Na substituting for Ti in ordered Zr0.5Ti0.5Te2 (space group P2/m) (site fraction 1/4) was studied in r2SCAN+D3(BJ), where its cell length a equals 6.557 angstrom, its length of lattice vector b equals 3.947 angstrom, its lattice constant c equals 6.813 angstrom, its mean dopant-site bond length (CN = 6) equals 3.034 angstrom and its ΔV/V (per-atom volumes) equals 1.702 %. Within optPBE-vdW, the (010) facet of IrY3 (space group Pnma) (film thickness 9.2 Å) is found to have a workfunction of 3.05 eV. Within r2SCAN+D3(BJ), the (001) facet of AlO5Ti2 (space group Cmcm) (film thickness 19.3 Å) is found to have a calculated band gap Eg of 0.00 eV. As2Fe5Sb2 (space group Imm2) was studied in PET-OMat-S (machine-learned potential), where its bulk elastic modulus equals 88 GPa. Within r²SCAN, Hf3C2N (space group C2/m) is found to have a cell length a of 5.633 angstrom, a length of lattice vector b of 3.251 angstrom, a lattice constant c of 7.963 angstrom, a ρ of 13.06 g/cm3, a mean nearest-neighbour (NN) spacing of 2.277 angstrom and a mean interatomic distance between hafnium and its 6 nearest neighbouring atoms of 2.299 angstrom. The (100) facet of HfPtSr (space group P4/nmm) (film thickness 11.7 Å) was studied in rev-vdW-DF2, where its calculated band gap Eg equals 0.00 eV. Within GGA-PBEsol, In2O5Zn2 (space group R3m) is found to have a C13 of 92.95 GPa, a C33 of 211.7 GPa, a C44 of 44.53 GPa, an isotropic Poisson ratio (VRH) of 0.361, a longitudinal sound velocity vl (polycrystalline) of 5.735 km s⁻¹ and a polycrystalline transverse sound velocity of 2.678 km s⁻¹. The (110) surface of Zr5Ru (space group P4/mmm) (9.2 Å film) was studied in HSE06 (remark: doubtful: it includes the strain energy of another functional's geometry), where its surface energy γ equals 1.62 J m-2.